Task: estimate the r²SCAN-L result for Pd2PtF9 in P321 (remark: doubtful: it includes the strain energy of another functional's geometry).
Answer: E_mix (ref. PdF3 and PtF3, both P321) -17.59 meV atom⁻¹